Simulation summary

Task: estimate the HSE06 result for the complex formed by a lithium interstitial and substitutional hafnium on the silicon site in α-quartz SiO₂ (charge 0, spin 1/2, about C2 symmetry, nucleus: Li with 4 O at 1.82 to 1.98 Å and 1 Si at 2.57 Å, part of the defect, 2.9 Å from the atom with the most spin) (remark: this charge is never the stable one).
Answer: principal ⁷Li hyperfine value (smallest in size) 8.75 MHz, principal ⁷Li hyperfine value (middle in size) 9.26 MHz and principal ⁷Li hyperfine value (largest in size) 11.1 MHz

Q: What does HSE06 give for the complex formed by substitutional lithium on the gallium site and substitutional fluorine on the oxygen site in monoclinic Ga₂O₃ (charge +2, spin 3/2, on the Ga site with 4 O at a mean 1.84 Å and the O site with 4 Ga at a mean 2.01 Å, about Cs symmetry, nucleus: Li with 1 F at 1.79 Å and 3 O at 1.88 to 1.89 Å, part of the defect, 1.88 Å from the atom with the most spin) (remark: the ground state is unsure)?
A: The principal ⁷Li hyperfine value (smallest in size) is -2.91 MHz, the principal ⁷Li hyperfine value (middle in size) is -3.19 MHz and the principal ⁷Li hyperfine value (largest in size) is -5.50 MHz.